First-principles data

Formula, System, Method, Remark, Result
Cl2 on AlN(0001) with the top Al atoms 75% NH2- and 25% NH3-covered, "not dissociated, surface concentration 1.00E14 cm-2", r²SCAN+rVV10, the slab has an unscreened polarization field, net Bader charge on the adsorbate -0.32 e; vacuum level shift on adsorption 1.59 eV
CH3CH(CH3)NCH on the mixed aluminum/cobalt-terminated CoAl (110) surface, -, rev-vdW-DF2, -, net Bader charge on the adsorbate -0.99 e; work function change on adsorption (one adsorbate per 0.91 nm²) -0.79 eV; highest harmonic wavenumber of the adsorbate 3019 cm-1
C2 on the mixed nitrogen/titanium-terminated TiN (100) surface, -, rev-vdW-DF2, -, net Bader charge on the adsorbate -1.10 e; work function change on adsorption (one adsorbate per 1.07 nm²) 1.13 eV; highest harmonic wavenumber of the adsorbate 1756 cm-1
SiHN(CH3)2 adsorbed on the Si-terminated (112) surface of tetragonal MoSi2, -, rev-vdW-DF2, the surface itself rearranges, net Bader charge on the adsorbate -0.43 e; work function change on adsorption (one adsorbate per 1.24 nm²) -0.72 eV; highest harmonic wavenumber of the adsorbate 3015 cm-1